Computed values

[r2SCAN+U] cobalt antimonate [#150]: electrons per atom (filled shells, Co 3d) = 7.2, band centre from the valence band top (filled shells, Co 3d) = -2.27 eV, electrons per atom (filled shells, Sb 5s) = 0.7, band centre from the valence band top (filled shells, Sb 5s) = -9.32 eV, electrons per atom (filled shells, Sb 5p) = 1.1, band centre from the valence band top (filled shells, Sb 5p) = -5.96 eV
[DFT (r2SCAN)] Au2Mg9Ba [#141]: mean Bader basin volume (Ba) = 31.5 Å³, mean Bader basin volume (Mg) = 14.3 Å³, mean Bader basin volume (Au) = 59.5 Å³